Computed values

We ran HSE06 with spin–orbit coupling on holes in m-MgB12C2 and found that its thermoelectric power at 300 K and a carrier density of 1e+18 cm⁻³ is 575 μV/K, its thermoelectric power at 300 K and a carrier density of 1e+19 cm⁻³ is 378 μV/K, its thermoelectric power at 300 K and a carrier density of 1e+20 cm⁻³ is 192 μV/K and its thermoelectric power at 300 K and a carrier density of 1e+21 cm⁻³ is 69 μV/K.
We ran r²SCAN with spin–orbit coupling on electrons in calcium metatantalate in C2/m, no. 12 and found that its thermoelectric power at 300 K and a carrier density of 1e+18 cm⁻³ is -577 μV/K, its thermoelectric power at 300 K and a carrier density of 1e+19 cm⁻³ is -380 μV/K, its thermoelectric power at 300 K and a carrier density of 1e+20 cm⁻³ is -195 μV/K and its thermoelectric power at 300 K and a carrier density of 1e+21 cm⁻³ is -98 μV/K.
We ran r²SCAN with spin–orbit coupling on electrons in BaHBr in P4/nmm and found that its thermoelectric power at 300 K and a carrier density of 1e+18 cm⁻³ is -414 μV/K, its thermoelectric power at 300 K and a carrier density of 1e+19 cm⁻³ is -222 μV/K and its thermoelectric power at 300 K and a carrier density of 1e+20 cm⁻³ is -73 μV/K.
We ran HSE06 with spin–orbit coupling on electrons in PbSn3Te4 in Pm-3m, no. 221 and found that its thermoelectric power at 300 K and a carrier density of 1e+18 cm⁻³ is -18 μV/K, its thermoelectric power at 300 K and a carrier density of 1e+19 cm⁻³ is -32 μV/K, its thermoelectric power at 300 K and a carrier density of 1e+20 cm⁻³ is -33 μV/K and its thermoelectric power at 300 K and a carrier density of 1e+21 cm⁻³ is -41 μV/K.
We ran HSE06 with spin–orbit coupling on electrons in β-BaHf(PO4)2 and found that its thermoelectric power at 300 K and a carrier density of 1e+18 cm⁻³ is -457 μV/K, its thermoelectric power at 300 K and a carrier density of 1e+19 cm⁻³ is -264 μV/K, its thermoelectric power at 300 K and a carrier density of 1e+20 cm⁻³ is -102 μV/K and its thermoelectric power at 300 K and a carrier density of 1e+21 cm⁻³ is -21 μV/K.
We ran HSE06 with spin–orbit coupling on holes in monoclinic gallium(III) sulfide and found that its thermoelectric power at 300 K and a carrier density of 1e+18 cm⁻³ is 599 μV/K, its thermoelectric power at 300 K and a carrier density of 1e+19 cm⁻³ is 402 μV/K, its thermoelectric power at 300 K and a carrier density of 1e+20 cm⁻³ is 212 μV/K and its thermoelectric power at 300 K and a carrier density of 1e+21 cm⁻³ is 71 μV/K.
When electrons in YSc5N6 in C2/m, no. 12 is calculated with r²SCAN with spin–orbit coupling (remark: The undoped crystal's own electrons and holes change the coefficient by 10 μV/K or more up to 10¹⁹ per cm³ at 600 K and up to 10¹⁹ at 900 K, and the second set's often at heavier doping and lower temperature too. Those values hang on the gap, and on giving electrons and holes the same relaxation time. r2SCAN usually makes a gap too narrow. HSE06 gives these bands a gap of 0.94 eV), the thermoelectric power at 300 K and a carrier density of 1e+18 cm⁻³ is -450 μV/K, the thermoelectric power at 300 K and a carrier density of 1e+19 cm⁻³ is -257 μV/K, the thermoelectric power at 300 K and a carrier density of 1e+20 cm⁻³ is -96 μV/K and the thermoelectric power at 300 K and a carrier density of 1e+21 cm⁻³ is -23 μV/K.
When holes in Ca2Pd(PO4)2 in C2/m, no. 12 is calculated with HSE06 with spin–orbit coupling (remark: The holes are so heavy that they may hop rather than move in bands, which the calculation assumes), the thermoelectric power at 300 K and a carrier density of 1e+18 cm⁻³ is 772 μV/K, the thermoelectric power at 300 K and a carrier density of 1e+19 cm⁻³ is 574 μV/K, the thermoelectric power at 300 K and a carrier density of 1e+20 cm⁻³ is 375 μV/K and the thermoelectric power at 300 K and a carrier density of 1e+21 cm⁻³ is 169 μV/K.
We ran HSE06 with spin–orbit coupling on electrons in BaYAgSe2S in Cmcm, no. 63 and found that its thermoelectric power at 300 K and a carrier density of 1e+18 cm⁻³ is -430 μV/K, its thermoelectric power at 300 K and a carrier density of 1e+19 cm⁻³ is -238 μV/K, its thermoelectric power at 300 K and a carrier density of 1e+20 cm⁻³ is -84 μV/K and its thermoelectric power at 300 K and a carrier density of 1e+21 cm⁻³ is -23 μV/K.
When holes in MgSO4·H2O in C2/c, no. 15 is calculated with HSE06 with spin–orbit coupling (remark: The holes are so heavy that they may hop rather than move in bands, which the calculation assumes), the thermoelectric power at 300 K and a carrier density of 1e+18 cm⁻³ is 715 μV/K, the thermoelectric power at 300 K and a carrier density of 1e+19 cm⁻³ is 517 μV/K, the thermoelectric power at 300 K and a carrier density of 1e+20 cm⁻³ is 322 μV/K and the thermoelectric power at 300 K and a carrier density of 1e+21 cm⁻³ is 153 μV/K.
When holes in Ga2TiO5 in P21 is calculated with HSE06 with spin–orbit coupling, the thermoelectric power at 300 K and a carrier density of 1e+18 cm⁻³ is 591 μV/K, the thermoelectric power at 300 K and a carrier density of 1e+19 cm⁻³ is 393 μV/K, the thermoelectric power at 300 K and a carrier density of 1e+20 cm⁻³ is 204 μV/K and the thermoelectric power at 300 K and a carrier density of 1e+21 cm⁻³ is 80 μV/K.
When electrons in Cu2ZrTeSeS in C2/m, no. 12 is calculated with HSE06 with spin–orbit coupling, the thermoelectric power at 300 K and a carrier density of 1e+18 cm⁻³ is -487 μV/K, the thermoelectric power at 300 K and a carrier density of 1e+19 cm⁻³ is -291 μV/K, the thermoelectric power at 300 K and a carrier density of 1e+20 cm⁻³ is -119 μV/K and the thermoelectric power at 300 K and a carrier density of 1e+21 cm⁻³ is -15 μV/K.
We ran HSE06 with spin–orbit coupling on electrons in Na6Be8O11 in P-1, no. 2 and found that its thermoelectric power at 300 K and a carrier density of 1e+18 cm⁻³ is -422 μV/K, its thermoelectric power at 300 K and a carrier density of 1e+19 cm⁻³ is -230 μV/K and its thermoelectric power at 300 K and a carrier density of 1e+20 cm⁻³ is -78 μV/K.
We ran HSE06 with spin–orbit coupling on electrons in NH4Ga(NH3)F4 in C2/m and found that its thermoelectric power at 300 K and a carrier density of 1e+18 cm⁻³ is -407 μV/K, its thermoelectric power at 300 K and a carrier density of 1e+19 cm⁻³ is -216 μV/K and its thermoelectric power at 300 K and a carrier density of 1e+20 cm⁻³ is -70 μV/K.
We ran r²SCAN with spin–orbit coupling on holes in rubidium aluminum sulfate in P-3m1, no. 164 and found that its thermoelectric power at 300 K and a carrier density of 1e+18 cm⁻³ is 797 μV/K, its thermoelectric power at 300 K and a carrier density of 1e+19 cm⁻³ is 599 μV/K, its thermoelectric power at 300 K and a carrier density of 1e+20 cm⁻³ is 401 μV/K and its thermoelectric power at 300 K and a carrier density of 1e+21 cm⁻³ is 203 μV/K.
We ran HSE06 with spin–orbit coupling on holes in InPO4 in Pnma and found that its thermoelectric power at 300 K and a carrier density of 1e+18 cm⁻³ is 684 μV/K, its thermoelectric power at 300 K and a carrier density of 1e+19 cm⁻³ is 485 μV/K, its thermoelectric power at 300 K and a carrier density of 1e+20 cm⁻³ is 288 μV/K and its thermoelectric power at 300 K and a carrier density of 1e+21 cm⁻³ is 114 μV/K.
We ran HSE06 with spin–orbit coupling on holes in SrMg5Sb4 in P-3m1, no. 164 and found that its thermoelectric power at 300 K and a carrier density of 1e+18 cm⁻³ is 360 μV/K, its thermoelectric power at 300 K and a carrier density of 1e+19 cm⁻³ is 179 μV/K, its thermoelectric power at 300 K and a carrier density of 1e+20 cm⁻³ is 71 μV/K and its thermoelectric power at 300 K and a carrier density of 1e+21 cm⁻³ is 18 μV/K.
We ran HSE06 with spin–orbit coupling on electrons in ordered Mg0.5Hg0.5S in P-4m2, no. 115 and found that its thermoelectric power at 300 K and a carrier density of 1e+18 cm⁻³ is -285 μV/K, its thermoelectric power at 300 K and a carrier density of 1e+19 cm⁻³ is -115 μV/K and its thermoelectric power at 300 K and a carrier density of 1e+20 cm⁻³ is -31 μV/K.
When electrons in Al3O3N in Pnma, no. 62 is calculated with HSE06 with spin–orbit coupling, the thermoelectric power at 300 K and a carrier density of 1e+18 cm⁻³ is -366 μV/K, the thermoelectric power at 300 K and a carrier density of 1e+19 cm⁻³ is -179 μV/K and the thermoelectric power at 300 K and a carrier density of 1e+20 cm⁻³ is -52 μV/K.
We ran r²SCAN with spin–orbit coupling on electrons in NASICON-type silver titanium phosphate (remark: The electrons are so heavy that they may hop rather than move in bands, which the calculation assumes) and found that its thermoelectric power at 300 K and a carrier density of 1e+18 cm⁻³ is -756 μV/K, its thermoelectric power at 300 K and a carrier density of 1e+19 cm⁻³ is -558 μV/K, its thermoelectric power at 300 K and a carrier density of 1e+20 cm⁻³ is -360 μV/K and its thermoelectric power at 300 K and a carrier density of 1e+21 cm⁻³ is -169 μV/K.
When electrons in Sr3P14 in P2_1/c, no. 14 is calculated with r²SCAN with spin–orbit coupling, the thermoelectric power at 300 K and a carrier density of 1e+18 cm⁻³ is -650 μV/K, the thermoelectric power at 300 K and a carrier density of 1e+19 cm⁻³ is -452 μV/K, the thermoelectric power at 300 K and a carrier density of 1e+20 cm⁻³ is -256 μV/K and the thermoelectric power at 300 K and a carrier density of 1e+21 cm⁻³ is -79 μV/K.
When holes in orthorhombic zinc monoantimonide is calculated with r²SCAN with spin–orbit coupling (remark: The undoped crystal's own electrons and holes change the coefficient by 10 μV/K or more up to 10¹⁹ per cm³ at 600 K and up to 10¹⁹ at 900 K, and the second set's often at heavier doping and lower temperature too. Those values, of which some even have their sign reversed, hang on the gap, and on giving electrons and holes the same relaxation time. r2SCAN usually makes a gap too narrow. HSE06 gives these bands a gap of 0.57 eV), the thermoelectric power at 300 K and a carrier density of 1e+18 cm⁻³ is 363 μV/K, the thermoelectric power at 300 K and a carrier density of 1e+19 cm⁻³ is 178 μV/K and the thermoelectric power at 300 K and a carrier density of 1e+20 cm⁻³ is 55 μV/K.
When holes in hemimorphite (Zn4Si2O7(OH)2·H2O) is calculated with HSE06 with spin–orbit coupling, the thermoelectric power at 300 K and a carrier density of 1e+18 cm⁻³ is 758 μV/K, the thermoelectric power at 300 K and a carrier density of 1e+19 cm⁻³ is 560 μV/K, the thermoelectric power at 300 K and a carrier density of 1e+20 cm⁻³ is 363 μV/K and the thermoelectric power at 300 K and a carrier density of 1e+21 cm⁻³ is 171 μV/K.
When holes in LiTbGe in P-62m, no. 189 is calculated with r²SCAN with spin–orbit coupling (remark: The undoped crystal's own electrons and holes change the coefficient by 10 μV/K or more up to 10²⁰ per cm³ at 300 K, up to 10²⁰ at 600 K and up to 10²¹ at 900 K, and the second set's often at heavier doping and lower temperature too. Those values, of which some even have their sign reversed, hang on the overlap, and on giving electrons and holes the same relaxation time. r2SCAN can close a real gap. In the DFT code and without spin-orbit coupling, HSE06 gives these bands no gap), the thermoelectric power at 300 K and a carrier density of 1e+18 cm⁻³ is -44 μV/K, the thermoelectric power at 300 K and a carrier density of 1e+19 cm⁻³ is -38 μV/K, the thermoelectric power at 300 K and a carrier density of 1e+20 cm⁻³ is 47 μV/K and the thermoelectric power at 300 K and a carrier density of 1e+21 cm⁻³ is 37 μV/K.
When electrons in Y2ZnS4 in Pnma, no. 62 is calculated with HSE06 with spin–orbit coupling, the thermoelectric power at 300 K and a carrier density of 1e+18 cm⁻³ is -512 μV/K, the thermoelectric power at 300 K and a carrier density of 1e+19 cm⁻³ is -321 μV/K, the thermoelectric power at 300 K and a carrier density of 1e+20 cm⁻³ is -169 μV/K and the thermoelectric power at 300 K and a carrier density of 1e+21 cm⁻³ is -52 μV/K.
When electrons in Ca3HfZr2N6 in C2/m, no. 12 is calculated with r²SCAN with spin–orbit coupling (remark: The undoped crystal's own electrons and holes change the coefficient by 10 μV/K or more up to 10¹⁸ per cm³ at 900 K, and the second set's often at heavier doping and lower temperature too. Those values hang on the gap, and on giving electrons and holes the same relaxation time. r2SCAN usually makes a gap too narrow. HSE06 gives these bands a gap of 1.38 eV), the thermoelectric power at 300 K and a carrier density of 1e+18 cm⁻³ is -472 μV/K, the thermoelectric power at 300 K and a carrier density of 1e+19 cm⁻³ is -277 μV/K, the thermoelectric power at 300 K and a carrier density of 1e+20 cm⁻³ is -109 μV/K and the thermoelectric power at 300 K and a carrier density of 1e+21 cm⁻³ is -28 μV/K.
When holes in MgCd4S5 in R3m is calculated with r²SCAN with spin–orbit coupling, the thermoelectric power at 300 K and a carrier density of 1e+18 cm⁻³ is 567 μV/K, the thermoelectric power at 300 K and a carrier density of 1e+19 cm⁻³ is 369 μV/K, the thermoelectric power at 300 K and a carrier density of 1e+20 cm⁻³ is 178 μV/K and the thermoelectric power at 300 K and a carrier density of 1e+21 cm⁻³ is 60 μV/K.
We ran r²SCAN with spin–orbit coupling on electrons in SnGe3Te4 in Pmn21 (remark: The undoped crystal's own electrons and holes change the coefficient by 10 μV/K or more up to 10¹⁸ per cm³ at 600 K and up to 10¹⁹ at 900 K, and the second set's often at heavier doping and lower temperature too. Those values, of which some even have their sign reversed, hang on the gap, and on giving electrons and holes the same relaxation time. r2SCAN usually makes a gap too narrow. HSE06 gives these bands a gap of 0.64 eV) and found that its thermoelectric power at 300 K and a carrier density of 1e+18 cm⁻³ is -475 μV/K, its thermoelectric power at 300 K and a carrier density of 1e+19 cm⁻³ is -292 μV/K, its thermoelectric power at 300 K and a carrier density of 1e+20 cm⁻³ is -166 μV/K and its thermoelectric power at 300 K and a carrier density of 1e+21 cm⁻³ is -70 μV/K.
When electrons in Ti3SnO8 in Immm is calculated with HSE06 with spin–orbit coupling, the thermoelectric power at 300 K and a carrier density of 1e+18 cm⁻³ is -536 μV/K, the thermoelectric power at 300 K and a carrier density of 1e+19 cm⁻³ is -340 μV/K, the thermoelectric power at 300 K and a carrier density of 1e+20 cm⁻³ is -166 μV/K and the thermoelectric power at 300 K and a carrier density of 1e+21 cm⁻³ is -63 μV/K.
We ran HSE06 with spin–orbit coupling on holes in NaLi2PO4 in Pnma, no. 62 (remark: The holes are so heavy that they may hop rather than move in bands, which the calculation assumes) and found that its thermoelectric power at 300 K and a carrier density of 1e+18 cm⁻³ is 763 μV/K, its thermoelectric power at 300 K and a carrier density of 1e+19 cm⁻³ is 565 μV/K, its thermoelectric power at 300 K and a carrier density of 1e+20 cm⁻³ is 367 μV/K and its thermoelectric power at 300 K and a carrier density of 1e+21 cm⁻³ is 174 μV/K.
We ran r²SCAN with spin–orbit coupling on holes in Ba3ThSe7 in Imm2 (remark: The undoped crystal's own electrons and holes change the coefficient by 10 μV/K or more up to 10¹⁹ per cm³ at 900 K, and the second set's often at heavier doping and lower temperature too. Those values hang on the gap, and on giving electrons and holes the same relaxation time. r2SCAN usually makes a gap too narrow. HSE06 gives these bands a gap of 1.72 eV) and found that its thermoelectric power at 300 K and a carrier density of 1e+18 cm⁻³ is 598 μV/K, its thermoelectric power at 300 K and a carrier density of 1e+19 cm⁻³ is 402 μV/K, its thermoelectric power at 300 K and a carrier density of 1e+20 cm⁻³ is 226 μV/K and its thermoelectric power at 300 K and a carrier density of 1e+21 cm⁻³ is 84 μV/K.
When electrons in MoO3 in Pna21 is calculated with r²SCAN with spin–orbit coupling, the thermoelectric power at 300 K and a carrier density of 1e+18 cm⁻³ is -557 μV/K, the thermoelectric power at 300 K and a carrier density of 1e+19 cm⁻³ is -363 μV/K, the thermoelectric power at 300 K and a carrier density of 1e+20 cm⁻³ is -197 μV/K and the thermoelectric power at 300 K and a carrier density of 1e+21 cm⁻³ is -71 μV/K.